Relaxed structures from a DFT study of a Ga vacancy near the interface of pseudomorphic Al0.5Ga0.5N on GaN(0001)

They can include metastable forms and reference structures, such as a clean host or a free molecule. Learned potentials proposed many of the starting structures, and made any amorphous part.

A periodic cell (Al80Ga239N320, net moment 3 μB), relaxed in HSE06:
639
Lattice="12.7344 11.0283 0 -12.7344 11.0283 0 0 0 25.6158" pbc="T T T"
N 0 1.84 0.722
N -4.778 4.594 0.68
N -1.593 4.598 0.721
N 1.589 4.598 0.673
N 4.779 4.598 0.721
N -6.369 7.351 0.68
N -3.182 7.354 0.725
N -0.003 7.352 0.68
N 3.185 7.355 0.724
N 6.364 7.352 0.68
N -11.141 10.109 0.722
N -7.959 10.107 0.673
N -4.774 10.111 0.724
N -1.594 10.109 0.68
N 1.593 10.111 0.725
N 4.772 10.109 0.68
N 7.96 10.111 0.724
N 11.136 10.106 0.673
N -9.552 12.866 0.677
N -6.364 12.869 0.721
N -3.186 12.866 0.68
N 0.001 12.868 0.725
N 3.181 12.866 0.681
N 6.368 12.868 0.725
N 9.546 12.867 0.677
N -4.779 15.622 0.68
N -1.591 15.624 0.725
N 1.589 15.623 0.681
N 4.777 15.624 0.725
N -3.183 18.381 0.724
N -0.003 18.377 0.677
N 3.185 18.379 0.721
Ga -3.189 3.674 1.333
Ga 0.004 3.686 1.335
Ga 3.178 3.68 1.322
Ga -4.78 6.43 1.333
Ga -1.588 6.438 1.346
Ga 1.586 6.433 1.332
Ga 4.78 6.438 1.346
Ga -9.541 9.19 1.335
Ga -6.371 9.186 1.332
Ga -3.179 9.194 1.346
Ga -0.006 9.189 1.333
Ga 3.188 9.195 1.347
Ga 6.361 9.188 1.333
Ga 9.553 9.192 1.345
Ga -7.959 11.942 1.322
Ga -1.597 11.945 1.333
Ga 4.769 11.945 1.333
Ga 11.131 11.942 1.322
Ga -11.138 11.95 1.328
Ga -4.77 11.95 1.346
Ga 1.596 11.951 1.347
Ga 7.962 11.95 1.346
Ga -6.363 14.707 1.347
Ga -3.19 14.702 1.333
Ga 0.004 14.708 1.347
Ga 3.178 14.702 1.334
Ga 6.372 14.707 1.347
Ga -4.782 17.458 1.333
Ga -1.589 17.464 1.346
Ga 1.586 17.459 1.333
Ga 4.78 17.464 1.346
Ga -0.011 20.213 1.322
N -3.183 3.674 3.296
N 0.004 3.683 3.289
N 3.178 3.681 3.281
N -4.776 6.431 3.295
N -1.59 6.435 3.302
N 1.589 6.435 3.294
N 4.775 6.435 3.302
N -9.544 9.191 3.289
N -6.368 9.188 3.294
N -3.182 9.192 3.302
N -0.003 9.191 3.295
N 3.184 9.193 3.303
N 6.363 9.19 3.294
N 9.55 9.19 3.302
N -11.142 11.948 3.301
N -7.958 11.941 3.281
N -4.774 11.948 3.302
N -1.594 11.947 3.295
N 1.593 11.95 3.303
N 4.772 11.947 3.295
N 7.96 11.948 3.302
N 11.136 11.941 3.281
N -6.37 14.704 3.304
N -3.188 14.704 3.295
N 0.001 14.707 3.303
N 3.181 14.705 3.295
N 6.37 14.706 3.303
N -4.78 17.459 3.295
N -1.592 17.463 3.302
N 1.589 17.464 3.296
N 4.777 17.463 3.302
N -0.009 20.217 3.281
Ga -0.001 1.837 3.889
Ga -4.773 4.595 3.935
Ga -1.591 4.595 3.931
Ga 1.592 4.598 3.93
Ga 4.771 4.595 3.931
Ga -6.365 7.351 3.934
Ga -3.185 7.352 3.93
Ga 0 7.355 3.934
Ga 3.182 7.354 3.93
Ga 6.366 7.353 3.934
Ga -11.145 10.11 3.889
Ga -7.957 10.108 3.93
Ga -4.776 10.109 3.93
Ga -1.591 10.111 3.934
Ga 1.59 10.111 3.931
Ga 4.775 10.111 3.934
Ga 7.955 10.109 3.93
Ga 11.14 10.108 3.93
Ga -9.552 12.866 3.893
Ga -6.37 12.864 3.931
Ga -3.184 12.867 3.934
Ga -0.002 12.867 3.931
Ga 3.183 12.868 3.934
Ga 6.365 12.866 3.93
Ga 9.552 12.865 3.934
Ga -4.778 15.623 3.935
Ga -1.595 15.623 3.931
Ga 1.592 15.626 3.935
Ga 4.775 15.623 3.93
Ga -3.187 18.378 3.93
Ga -0.002 18.383 3.934
Ga 3.184 18.382 3.931
N -0.203 1.954 5.814
N -11.144 9.876 5.813
N -9.35 12.983 5.816
N -4.774 4.594 5.893
N -1.596 4.606 5.891
N 1.591 4.607 5.89
N 4.777 4.606 5.891
N -6.365 7.349 5.892
N -3.186 7.355 5.89
N -0.002 7.357 5.892
N 3.183 7.357 5.891
N 6.367 7.356 5.892
N -7.95 10.103 5.89
N -4.773 10.109 5.89
N -1.592 10.112 5.892
N 1.59 10.111 5.891
N 4.774 10.111 5.892
N 7.954 10.109 5.89
N 11.132 10.103 5.89
N -6.358 12.864 5.891
N -3.181 12.866 5.892
N 0 12.868 5.89
N 3.182 12.868 5.892
N 6.362 12.866 5.89
N 9.54 12.864 5.893
N -4.778 15.622 5.893
N -1.595 15.62 5.89
N 1.591 15.625 5.893
N 4.776 15.62 5.89
N -3.188 18.377 5.891
N -0.009 18.372 5.893
N 3.19 18.372 5.891
Ga -3.182 3.675 6.528
Ga -4.773 6.431 6.527
Ga -1.596 6.442 6.529
Ga 1.591 6.447 6.529
Ga 4.776 6.442 6.529
Ga -6.356 9.184 6.529
Ga -3.183 9.192 6.527
Ga -0.001 9.195 6.527
Ga 3.182 9.194 6.527
Ga 6.364 9.192 6.527
Ga 9.538 9.183 6.529
Ga -4.768 11.945 6.529
Ga -1.59 11.949 6.527
Ga 1.59 11.949 6.526
Ga 4.772 11.949 6.527
Ga 7.948 11.945 6.529
Ga -6.371 14.703 6.527
Ga -3.186 14.703 6.527
Ga -0.001 14.705 6.526
Ga 3.183 14.705 6.526
Ga 6.368 14.702 6.526
Ga -4.779 17.459 6.527
Ga -1.6 17.453 6.529
Ga 1.591 17.463 6.527
Ga 4.781 17.453 6.529
Ga 0.009 3.717 6.556
Ga 3.172 3.718 6.556
Ga -9.511 9.178 6.556
Ga -7.929 11.918 6.556
Ga 11.112 11.918 6.556
Ga -0.042 20.207 6.556
N -3.184 3.676 8.484
N -0.002 3.685 8.495
N 3.183 3.685 8.492
N -4.776 6.433 8.484
N -1.594 6.436 8.488
N 1.591 6.436 8.485
N 4.774 6.436 8.488
N -9.545 9.185 8.495
N -6.367 9.189 8.485
N -3.185 9.191 8.486
N -0.001 9.192 8.484
N 3.182 9.191 8.486
N 6.365 9.191 8.484
N 9.547 9.189 8.488
N -7.952 11.943 8.492
N -4.775 11.947 8.487
N -1.592 11.948 8.484
N 1.59 11.948 8.486
N 4.773 11.948 8.484
N 7.955 11.947 8.488
N 11.133 11.943 8.493
N -6.369 14.704 8.486
N -3.185 14.704 8.484
N -0.002 14.704 8.486
N 3.183 14.705 8.483
N 6.366 14.703 8.486
N -4.778 17.461 8.484
N -1.595 17.459 8.487
N 1.591 17.461 8.484
N 4.775 17.459 8.487
N -0.009 20.213 8.492
N -11.144 11.947 8.567
Ga 0.021 1.824 9.094
Ga -4.775 4.595 9.118
Ga -1.596 4.595 9.126
Ga 1.591 4.597 9.13
Ga 4.774 4.595 9.126
Ga -6.367 7.352 9.12
Ga -3.186 7.353 9.122
Ga -0.001 7.354 9.12
Ga 3.181 7.353 9.122
Ga 6.367 7.354 9.119
Ga -11.145 10.135 9.094
Ga -7.958 10.109 9.13
Ga -4.777 10.109 9.122
Ga -1.592 10.111 9.118
Ga 1.589 10.11 9.121
Ga 4.775 10.111 9.118
Ga 7.956 10.109 9.123
Ga 11.141 10.109 9.13
Ga -9.575 12.853 9.091
Ga -6.368 12.867 9.126
Ga -3.183 12.867 9.119
Ga -0.002 12.866 9.12
Ga 3.183 12.867 9.118
Ga 6.364 12.866 9.122
Ga 9.549 12.868 9.123
Ga -4.776 15.624 9.118
Ga -1.595 15.621 9.121
Ga 1.591 15.624 9.118
Ga 4.774 15.621 9.121
Ga -3.187 18.379 9.122
Ga 0 18.379 9.123
Ga 3.181 18.378 9.126
N -0.014 1.843 11.081
N -4.775 4.596 11.075
N -1.598 4.597 11.083
N 1.592 4.599 11.082
N 4.774 4.597 11.083
N -6.366 7.353 11.076
N -3.188 7.352 11.081
N 0.001 7.355 11.076
N 3.18 7.352 11.082
N 6.368 7.355 11.076
N -11.147 10.096 11.081
N -7.957 10.109 11.082
N -4.779 10.108 11.082
N -1.591 10.111 11.075
N 1.588 10.108 11.081
N 4.776 10.111 11.075
N 7.954 10.108 11.082
N 11.141 10.109 11.082
N -9.54 12.874 11.075
N -6.367 12.866 11.083
N -3.182 12.867 11.076
N -0.004 12.865 11.08
N 3.184 12.867 11.075
N 6.362 12.865 11.081
N 9.548 12.868 11.078
N -4.774 15.625 11.075
N -1.596 15.621 11.081
N 1.592 15.624 11.075
N 4.772 15.621 11.081
N -3.188 18.378 11.082
N -0.001 18.378 11.078
N 3.181 18.375 11.083
Ga -3.188 3.675 11.72
Ga -0.002 3.674 11.707
Ga 3.182 3.671 11.717
Ga -4.779 6.432 11.719
Ga -1.592 6.435 11.709
Ga 1.588 6.433 11.721
Ga 4.776 6.435 11.709
Ga -9.555 9.191 11.707
Ga -6.371 9.188 11.721
Ga -3.183 9.192 11.708
Ga -0.004 9.19 11.719
Ga 3.184 9.192 11.708
Ga 6.363 9.189 11.719
Ga 9.551 9.191 11.71
Ga -11.142 11.948 11.678
Ga -7.965 11.949 11.717
Ga -4.774 11.948 11.709
Ga -1.595 11.946 11.719
Ga 1.592 11.949 11.707
Ga 4.771 11.946 11.719
Ga 7.958 11.948 11.709
Ga 11.141 11.949 11.718
Ga -6.367 14.706 11.709
Ga -3.188 14.703 11.719
Ga 0 14.705 11.707
Ga 3.18 14.703 11.718
Ga 6.368 14.705 11.708
Ga -4.78 17.46 11.719
Ga -1.592 17.461 11.709
Ga 1.588 17.459 11.72
Ga 4.776 17.461 11.709
Ga 0 20.217 11.718
N -3.215 3.659 13.687
N 0.029 3.696 13.664
N 3.153 3.661 13.687
N -4.806 6.416 13.686
N 1.56 6.418 13.688
N -1.562 6.452 13.663
N 4.805 6.452 13.663
N -9.52 9.207 13.664
N -6.397 9.172 13.688
N -3.154 9.208 13.663
N -0.031 9.174 13.686
N 3.213 9.209 13.662
N 6.335 9.173 13.686
N 9.579 9.207 13.664
N -7.988 11.929 13.687
N -1.623 11.93 13.686
N 4.744 11.93 13.686
N 11.109 11.929 13.687
N -11.113 11.965 13.651
N -4.745 11.965 13.663
N 1.621 11.965 13.662
N 7.987 11.965 13.663
N -6.337 14.723 13.663
N -3.215 14.687 13.686
N 0.029 14.722 13.662
N 3.152 14.687 13.686
N 6.397 14.722 13.662
N -4.807 17.444 13.686
N 1.56 17.443 13.687
N -1.563 17.478 13.663
N 4.806 17.478 13.663
N -0.033 20.2 13.687
Ga 0.004 1.838 14.273
Al -4.778 4.594 14.267
Ga -1.59 4.597 14.28
Al 1.59 4.595 14.266
Ga 4.776 4.597 14.28
Al -6.369 7.351 14.267
Ga -3.182 7.354 14.28
Al -0.002 7.352 14.267
Ga 3.185 7.354 14.28
Al 6.365 7.352 14.267
Ga -11.141 10.114 14.273
Al -7.961 10.109 14.266
Ga -4.774 10.111 14.281
Al -1.594 10.109 14.267
Ga 1.593 10.111 14.28
Al 4.773 10.109 14.267
Ga 7.96 10.111 14.281
Al 11.14 10.109 14.266
Al -9.555 12.864 14.26
Ga -6.367 12.867 14.28
Al -3.186 12.866 14.267
Ga 0.001 12.868 14.28
Al 3.181 12.866 14.267
Ga 6.368 12.868 14.28
Al 9.549 12.865 14.267
Al -4.778 15.623 14.267
Ga -1.591 15.625 14.28
Al 1.589 15.623 14.267
Ga 4.777 15.625 14.28
Ga -3.183 18.382 14.28
Al -0.003 18.38 14.267
Ga 3.185 18.383 14.28
N 0.028 1.855 16.235
N -4.809 4.577 16.163
N -1.565 4.612 16.239
N 1.558 4.577 16.163
N 4.803 4.612 16.238
N -6.4 7.333 16.164
N -0.034 7.335 16.164
N 6.334 7.334 16.163
N -3.156 7.369 16.238
N 3.211 7.37 16.239
N -11.115 10.126 16.235
N -7.992 10.091 16.163
N -4.747 10.126 16.239
N -1.625 10.091 16.163
N 1.62 10.127 16.238
N 4.742 10.091 16.163
N 7.986 10.126 16.239
N 11.109 10.091 16.163
N -9.585 12.848 16.16
N -3.217 12.848 16.163
N 3.15 12.848 16.163
N 9.517 12.848 16.163
N -6.339 12.883 16.239
N 0.028 12.883 16.238
N 6.394 12.883 16.238
N -4.808 15.605 16.163
N -1.564 15.64 16.238
N 1.558 15.604 16.163
N 4.803 15.64 16.238
N -3.156 18.397 16.239
N -0.033 18.361 16.163
N 3.211 18.397 16.238
Ga -3.194 3.671 16.805
Al 0.004 3.679 16.799
Ga 3.173 3.67 16.803
Ga -4.785 6.428 16.806
Al -1.588 6.437 16.801
Ga 1.582 6.428 16.805
Al 4.78 6.436 16.801
Al -9.547 9.194 16.799
Ga -6.377 9.185 16.805
Al -3.179 9.194 16.802
Ga -0.01 9.186 16.806
Al 3.188 9.194 16.802
Ga 6.357 9.185 16.806
Al 9.555 9.194 16.801
Ga -7.97 11.943 16.803
Ga -1.602 11.942 16.806
Ga 4.765 11.942 16.806
Ga 11.133 11.943 16.803
Al -11.138 11.951 16.798
Al -4.771 11.951 16.801
Al 1.596 11.951 16.802
Al 7.963 11.951 16.802
Al -6.363 14.708 16.801
Ga -3.194 14.699 16.806
Al 0.004 14.708 16.802
Ga 3.173 14.699 16.806
Al 6.371 14.708 16.802
Ga -4.786 17.456 16.806
Al -1.587 17.465 16.801
Ga 1.582 17.456 16.805
Al 4.779 17.465 16.801
Ga -0.009 20.214 16.803
N 0.033 3.696 18.695
N -1.559 6.454 18.696
N 4.809 6.454 18.696
N -9.518 9.21 18.695
N -3.15 9.21 18.696
N 3.217 9.211 18.696
N 9.584 9.21 18.696
N -11.109 11.967 18.694
N -4.742 11.967 18.696
N 1.625 11.968 18.696
N 7.992 11.967 18.696
N -6.334 14.725 18.696
N 0.033 14.724 18.696
N 6.4 14.724 18.696
N -1.559 17.481 18.696
N 4.809 17.481 18.696
N -3.216 3.658 18.765
N 3.151 3.658 18.764
N -4.808 6.415 18.765
N 1.559 6.416 18.765
N -6.399 9.172 18.765
N -0.032 9.173 18.765
N 6.334 9.173 18.765
N -7.991 11.93 18.764
N -1.624 11.93 18.765
N 4.743 11.93 18.765
N 11.11 11.93 18.764
N -3.216 14.686 18.765
N 3.151 14.686 18.765
N -4.808 17.444 18.765
N 1.559 17.443 18.765
N -0.032 20.2 18.764
Ga 0.008 1.843 19.331
Al -4.782 4.592 19.333
Ga -1.584 4.6 19.332
Al 1.585 4.592 19.331
Ga 4.783 4.6 19.332
Al -6.374 7.349 19.332
Al -0.007 7.35 19.332
Al 6.361 7.349 19.333
Ga -3.176 7.358 19.334
Ga 3.191 7.358 19.333
Ga -11.135 10.115 19.331
Al -7.966 10.106 19.331
Ga -4.768 10.115 19.333
Al -1.598 10.107 19.333
Ga 1.599 10.115 19.334
Al 4.769 10.107 19.333
Ga 7.966 10.114 19.333
Al 11.136 10.106 19.331
Al -9.557 12.863 19.331
Ga -6.36 12.871 19.332
Al -3.19 12.864 19.333
Ga 0.007 12.872 19.334
Al 3.177 12.863 19.334
Ga 6.374 12.872 19.334
Al 9.544 12.863 19.332
Al -4.782 15.621 19.333
Ga -1.584 15.628 19.334
Al 1.585 15.62 19.333
Ga 4.783 15.628 19.334
Ga -3.176 18.385 19.333
Al -0.006 18.378 19.332
Ga 3.191 18.386 19.332
N -4.811 4.576 21.226
N 1.556 4.576 21.225
N -6.403 7.332 21.225
N -0.036 7.333 21.225
N 6.332 7.333 21.226
N -7.994 10.089 21.225
N -1.627 10.09 21.226
N 4.74 10.09 21.226
N 11.107 10.089 21.225
N -9.586 12.847 21.225
N -3.219 12.847 21.226
N 3.148 12.847 21.226
N 9.515 12.847 21.225
N -4.811 15.604 21.226
N 1.556 15.603 21.226
N -0.036 18.36 21.225
N 0.03 1.856 21.294
N -1.562 4.614 21.294
N 4.805 4.614 21.294
N -3.154 7.371 21.295
N 3.213 7.371 21.295
N -11.113 10.127 21.294
N -4.745 10.127 21.295
N 1.622 10.128 21.296
N 7.988 10.127 21.295
N -6.337 12.884 21.294
N 0.03 12.884 21.296
N 6.397 12.884 21.295
N -1.562 15.641 21.295
N 4.805 15.641 21.295
N -3.154 18.398 21.295
N 3.213 18.398 21.294
Ga -3.195 3.671 21.861
Al 0.004 3.68 21.862
Ga 3.173 3.671 21.86
Ga -4.786 6.428 21.863
Al -1.587 6.437 21.863
Ga 1.581 6.429 21.861
Al 4.78 6.437 21.863
Al -9.546 9.193 21.862
Ga -6.377 9.185 21.861
Al -3.179 9.194 21.864
Ga -0.011 9.185 21.863
Al 3.188 9.194 21.864
Ga 6.356 9.185 21.863
Al 9.555 9.193 21.862
Ga -7.969 11.942 21.86
Ga -1.602 11.942 21.863
Ga 4.765 11.942 21.863
Ga 11.131 11.942 21.86
Al -11.138 11.951 21.862
Al -4.77 11.951 21.863
Al 1.596 11.951 21.865
Al 7.963 11.951 21.863
Al -6.362 14.708 21.863
Ga -3.194 14.699 21.863
Al 0.005 14.708 21.865
Ga 3.173 14.699 21.863
Al 6.372 14.708 21.864
Ga -4.786 17.456 21.862
Al -1.588 17.465 21.863
Ga 1.581 17.456 21.861
Al 4.78 17.465 21.863
Ga -0.011 20.213 21.86
N -3.219 3.657 23.82
N 0.034 3.697 23.758
N 3.15 3.658 23.82
N -4.809 6.414 23.822
N 1.557 6.416 23.82
N -1.557 6.455 23.759
N 4.81 6.455 23.759
N -9.516 9.21 23.758
N -6.4 9.17 23.82
N -3.149 9.211 23.76
N -0.034 9.172 23.822
N 3.218 9.212 23.76
N 6.332 9.171 23.822
N 9.584 9.21 23.758
N -7.993 11.928 23.82
N -1.626 11.929 23.822
N 4.741 11.929 23.822
N 11.107 11.928 23.82
N -11.108 11.968 23.758
N -4.74 11.968 23.759
N 1.626 11.969 23.76
N 7.993 11.968 23.759
N -6.332 14.726 23.758
N -3.218 14.685 23.822
N 0.035 14.725 23.76
N 3.149 14.685 23.822
N 6.402 14.725 23.76
N -4.81 17.442 23.822
N 1.557 17.442 23.82
N -1.558 17.482 23.759
N 4.811 17.482 23.759
N -0.035 20.199 23.82
Ga 0.004 1.842 24.383
Al -4.78 4.593 24.396
Ga -1.589 4.6 24.384
Al 1.588 4.596 24.391
Ga 4.782 4.6 24.384
Al -6.371 7.35 24.396
Ga -3.179 7.356 24.388
Al -0.004 7.352 24.396
Ga 3.188 7.357 24.387
Al 6.363 7.351 24.396
Ga -11.138 10.111 24.383
Al -7.961 10.107 24.391
Ga -4.77 10.113 24.387
Al -1.596 10.108 24.397
Ga 1.597 10.113 24.388
Al 4.771 10.108 24.397
Ga 7.963 10.113 24.387
Al 11.137 10.107 24.391
Al -9.554 12.865 24.392
Ga -6.361 12.871 24.384
Al -3.187 12.865 24.397
Ga 0.005 12.87 24.389
Al 3.179 12.865 24.397
Ga 6.372 12.87 24.388
Al 9.545 12.865 24.393
Al -4.779 15.622 24.396
Ga -1.587 15.627 24.388
Al 1.588 15.622 24.397
Ga 4.78 15.627 24.388
Ga -3.179 18.384 24.387
Al -0.004 18.377 24.394
Ga 3.189 18.382 24.385
